DFT results

gaseous ZnCl(dmp), name: chloro(3-dimethylaminopropyl)zinc by B2GP-PLYP-D3(BJ)//ωB97X-D3(BJ) (remark: not checked against measurements; the ion is at best metastable; a dipole-bound anion wouldn't show in this basis) => adiabatic electron affinity -0.27 eV
p-OSG (SiCOH) with 2 CH3 per 3 Si (cell composition Si<sub>27</sub>C<sub>18</sub>O<sub>45</sub>H<sub>54</sub>), reaction Si-CH3 + H2 → Si-H + CH4 of one molecule with one Si-CH3 bond, at one 1.83 Å bond picked for a low product, with the attacked Si bonded to 3 O and 1 C, and the leaving C to 3 H and 1 Si at angles of 110°, 110° and 111° to the bond, in the product by r2SCAN+rVV10 (remark: the glass is a bond-switching model) => Si···H separation of the attacked centre and the guest molecule's attacking atom 1.46 Å
the gas-phase dissociative electron attachment e⁻ + ZrCl3I → ZrCl2I⁻ + Cl by B2GP-PLYP-D3(BJ)//ωB97X-D3(BJ) (remark: not checked against measurements; a ground state's spin is unsure) => E<sub>th</sub> (thermochemical, 0 K) 3.48 eV
InGaZnO4 in P2/m, Ga on Zn's site next to Zn on Ga's site, Ga and Zn ordered in rows, charge +1, spin 1/2, about C1 symmetry, nucleus: Zn with 4 O at 1.95 to 2.04 Å, 2.04 Å from the atom with the most spin by HSE06 hybrid DFT => ⁶⁷Zn electric quadrupole coupling e²qQ/h 16.7 MHz, EFG asymmetry parameter η 0.47, net spin within the atom's Voronoi cell 0.001 electrons, s-orbital spin population in the atom's PAW sphere -0.004 electrons, local p-channel spin population (PAW-sphere projection) -0.005 electrons, d-projected spin magnetization within the atom's PAW sphere 0.009 electrons
amorphous oxide with a metal composition of In:Ga:Zn = 1:2:1, O atom (neighbours Ga at 1.80 Å (which has 3 O), Zn at 1.94 Å (4 O), In at 2.17 Å (6 O); 2.84 Å from the defect) at an O vacancy (charge +1; the missing O was bonded to 3 Ga; nearest metals Ga at 1.8 Å, Ga at 1.8 Å, Ga at 2.4 Å, Ga at 3.3 Å and Zn at 3.4 Å) by HSE06 on r2SCAN geometries (remark: not checked against measurements; a learned potential made the glass; this form is never the stable one in HSE06) => oxygen-17 isotropic hyperfine coupling (HFC) -39.6 MHz, smallest-magnitude principal value of the ¹⁷O hyperfine tensor -26.2 MHz, principal value of A(¹⁷O) with the second-largest magnitude -26.6 MHz, ¹⁷O hyperfine coupling A<sub>zz</sub> (largest-magnitude principal value) -66.0 MHz
an isolated pair of neutral Na and Se atoms, lowest electronic state found, relative to the separate atoms by scalar-relativistic CCSD(T) (remark: not checked against measurements) => interaction energy ΔE<sub>int</sub> at 1.8 Å 1.579 eV, interaction energy ΔE<sub>int</sub> at 2 Å -0.443 eV, interaction energy ΔE<sub>int</sub> at 2.2 Å -1.671 eV
Cd + Cs system (two neutral atoms in free space), lowest electronic state found, relative to the separated-atom limit by scalar-relativistic ωB97M-V (remark: not checked against measurements) => interaction energy ΔE<sub>int</sub> at 0.35 Å 9552.1 eV, interaction energy ΔE<sub>int</sub> at 0.4 Å 6673.2 eV, interaction energy ΔE<sub>int</sub> at 0.45 Å 4829.9 eV, interaction energy ΔE<sub>int</sub> at 0.5 Å 3572.8 eV, interaction energy ΔE<sub>int</sub> at 0.6 Å 2013.9 eV, interaction energy ΔE<sub>int</sub> at 0.7 Å 1182.8 eV
an O vacancy in amorphous In-Ga-Zn oxide (In:Ga:Zn = 3:2:1), 174-atom sample no. 7 by HISS + transition-state theory with r2SCAN prefactors (remark: a learned potential made the glass; not checked against measurements) => log10 of the defect diffusion coefficient in cm²/s at 100 °C, with the Fermi level at the CBM and trapping at charge 0 -21.8, log10 of the defect diffusion coefficient in cm²/s at 200 °C, with the Fermi level at the CBM and trapping at charge 0 -17.4, log10 of the defect diffusion coefficient in cm²/s at 300 °C, with the Fermi level at the CBM and trapping at charge 0 -14.5, log10 of the defect diffusion coefficient in cm²/s at 400 °C, with the Fermi level at the CBM and trapping at charge 0 -12.5
TlBi<sub>2</sub> in P6/mmm, structure optimized with r2SCAN by r2SCAN + Boltzmann transport with a constant relaxation time (remark: this method missed its lab check on Hall coefficients for a constant mean free path; without dispersion, so weakly bound layers or chains may lie too far apart; the lattice has imaginary phonons at 295 K in one or more functionals; a component's sign depends on the scattering that is assumed) => low-field Hall coefficient R<sub>0</sub> for H ∥ a at T = 295 K 0.090 ×10⁻¹⁰ m³/C, ordinary Hall coefficient R<sub>0</sub> in the low-field limit (T = 295 K, H ∥ c, negative for electrons) -2.70 ×10⁻¹⁰ m³/C, directional mean of the ordinary Hall coefficient for ω<sub>cτ</sub> ≪ 1 at 295 K (R<sub>H</sub> < 0 for electrons) -0.839 ×10⁻¹⁰ m³/C
adsorbed MoOCl<sub>3</sub> on β-phase Mo<sub>2</sub>N(001) with a mixed Mo–N termination by optB88-vdW//rev-vdW-DF2 (remark: the same calculation in rev-vdW-DF2 missed its lab check on binding energies) => adsorption Gibbs free energy ΔG<sub>ads</sub>(T, p) at T = 200 °C and p = 10 Pa, harmonic approximation -4.03 eV, adsorption Gibbs free energy ΔG<sub>ads</sub>(T, p) at T = 300 °C and p = 10 Pa, harmonic approximation -3.71 eV, adsorption Gibbs free energy ΔG<sub>ads</sub>(T, p) at T = 400 °C and p = 10 Pa, harmonic approximation -3.38 eV
isolated Cu atom on a suspended pristine 1T-PtSe<sub>2</sub> monolayer, at the site with the largest binding energy by r2SCAN+rVV10 => distance from the sheet's mid-plane 2.20 Å, Bader charge of Cu 0.43 e, Hirshfeld magnetic moment of Cu 0.06 Bohr magnetons, net spin moment 1 Bohr magnetons, minimum Cu–Se separation 2.26 Å, minimum Cu–Pt separation 2.49 Å
Mg + Ga system (two neutral atoms in free space), lowest electronic state found, relative to the separated-atom limit by scalar-relativistic r2SCAN (remark: not checked against measurements) => interaction energy ΔE<sub>int</sub> at 1.1 Å 39.28 eV, interaction energy ΔE<sub>int</sub> at 1.2 Å 26.73 eV, interaction energy ΔE<sub>int</sub> at 1.3 Å 18.68 eV, interaction energy ΔE<sub>int</sub> at 1.4 Å 13.25 eV, interaction energy ΔE<sub>int</sub> at 1.5 Å 9.454 eV, interaction energy ΔE<sub>int</sub> at 1.6 Å 6.726 eV
bare (110) face of RuAl, surface Ru atom (bonded to 6 Al and 4 Ru, and to 2 C of the adsorbate; 0.2 Å above the adsorbate-free surface's top heavy atom) beside intact adsorbed hexafluoroacetylacetone (enol), areal coverage of 1.00 per square nanometer by RPBE ΔSCF on r2SCAN+rVV10 geometries (remark: its lab check passed, but had no case like this) => binding energy offset of the ruthenium 3d5/2 photoemission peak from the substrate's own peak 0.32 eV
wurtzite AlN co-doped with Ca (8.33% of cation sites) and Zr (8.33% of cation sites), single-domain (0001) epitaxial film, -2% biaxial strain, alloy modeled by one Al<sub>40</sub>Ca<sub>4</sub>Zr<sub>4</sub>N<sub>48</sub> SQS by DFT-LDA (remark: not checked against measurements) => piezoelectric modulus e<sub>33</sub> 1.42 C/m², piezoelectric modulus e<sub>31</sub> -0.79 C/m², piezoelectric modulus e<sub>15</sub> -0.57 C/m², e<sub>31</sub>,f -1.35 C/m²
reaction AlH(CH3)2* → Al(CH3)2* + H* on Al-terminated θ-CuAl2(001) precovered with 15.7 Al per nm², A = 1.46 nm² by harmonic transition-state theory on optB88-vdW//rev-vdW-DF2 (remark: the same calculation in rev-vdW-DF2 missed its lab check on clean surfaces' barriers; the surface itself rearranges) => base-10 logarithm of the forward reaction rate constant in s⁻¹ at 200 °C 9.4, base-10 logarithm of the forward reaction rate constant in s⁻¹ at 300 °C 10.0, base-10 logarithm of the forward reaction rate constant in s⁻¹ at 400 °C 10.5, log₁₀(k_−1/s⁻¹), reverse step, per site with θ = 1 for each reacting adsorbate, T = 300 °C 10.8, base-10 logarithm of the reactive sticking coefficient at 300 °C 0.0
yttrium-doped AlN, hexagonal BN-like polymorph with planarity enforced, 41.7% cation-site doping, zero stress, one Al<sub>28</sub>Y<sub>20</sub>N<sub>48</sub> special quasirandom structure (SQS) by r2SCAN+rVV10 => average Bader charge of Al 2.48 e, average Bader charge of Y 1.97 e, average Bader charge of N -2.27 e
gas-phase reaction SiEt(OMe)3 → SiEt(OMe)2 + OMe by PBE0-D3(BJ) => R(Si-O_LG) in the reactant, LG = leaving group 1.642 Å, total Wiberg-Mayer bond order to the leaving ligand 0.75, reciprocal of the compliance constant of the bond that breaks 454 N/m, Bader fragment charge of the leaving ligand before dissociation -0.83 e, ΔE<sub>elec</sub> for dissociation into unrelaxed fragments 502 kJ/mol
PdBi in P6<sub>3</sub>/mmc by PBEsol + Boltzmann transport (remark: the same calculation in r2SCAN missed its lab check) => ρ<sub>ph</sub> along the a axis at 373 K 13.1 μΩ·cm, ρ<sub>ph</sub> along the c axis at 373 K 16.9 μΩ·cm, directionally averaged electron-phonon resistivity at 373 K 14.1 μΩ·cm
α-cristobalite SiO2(101) with 4.9 Si-CH3 per nm², band of the Si-C stretch of CH3 bonded to Si (mixed with the motion of the slab's own bonds; 8 modes per cell), simulation cell of 1.6 nm² by rev-vdW-DF2 (remark: such values missed their lab check in r2SCAN+rVV10; less sure, as it couples to atoms that were held) => intensity-weighted centroid of the harmonic frequencies 751 cm⁻¹
hydroxylated bixbyite In<sub>2</sub>O<sub>3</sub>(111) slab carrying 3.4 bridge-bonded OH per nm², band of the antisymmetric deformation of CH3 bonded to Si (6 modes per cell) at the reacting site after the step O-H* + SiMe3(NMe2) → O-SiMe3* + HNMe2, simulation cell of 1.8 nm² by r2SCAN+rVV10 (remark: such values missed their lab check in r2SCAN+rVV10; noisy force constants; the product may have lower forms) => minimum harmonic wavenumber among the band's modes 1433 cm⁻¹, harmonic wavenumber of the highest mode in the band 1466 cm⁻¹, ν̃_harm (E ⊥ surface) 1458 cm⁻¹, harmonic wavenumber for an electric field parallel to the surface 1447 cm⁻¹
ion-pair production in the gas phase (e + Mo(CO)<sub>2</sub> → CO⁺ + Mo(CO)⁻ + e) by CCSD(T)//ωB97X-D3(BJ) (remark: not checked against measurements; a ground state's spin is unsure) => E<sub>th</sub> (thermochemical, 0 K) 14.71 eV
the reaction Ru(acac)2(CO)2(g) + 1/3 Si3H8(g) → RuSi(s) + 2 CH3CHO(g) + 2 C2H4(g) + 4 CO(g) + 1/3 H2(g), acac: acetylacetonate by ωB97M-V with measured sublimation enthalpies and rev-vdW-DF2's formation energy of the solid (remark: this method missed its lab check) => ΔH<sub>rxn</sub>(298 K) 2.68 eV
amorphous oxide with a metal composition of In:Ga:Zn = 1:4:1, O atom (neighbours Ga at 1.82 Å (which has 4 O), Ga at 1.88 Å (4 O), Zn at 1.99 Å (4 O); H at 2.27 Å; 2.27 Å from the defect) at interstitial H (charge -1; as H on metal; nearest metals Ga at 1.6 Å, Ga at 1.7 Å, Ga at 2.9 Å, Ga at 3.1 Å and Ga at 3.2 Å) by HSE06 on r2SCAN geometries (remark: such values missed their lab check; a learned potential made the glass; usually not the lowest form at this charge; the sign means little, as η is near 1) => ¹⁷O quadrupolar coupling constant C_Q -5.35 MHz, EFG asymmetry parameter η 0.98
gaseous Mg(EtCp)⁺, singlet, cation of: (ethylcyclopentadienyl)magnesium by ωB97X-D3(BJ) => Mg Hirshfeld charge 0.86 e, Hirshfeld fragment charge q(EtCp) 0.15 e